First-principles data

Bi2ZrHf3P2 (space group P3m1, No. 156), (11-20)-oriented surface, 5.7 Å slab / GGA-PBEsol / theoretical VBM–CBM gap 0.00 eV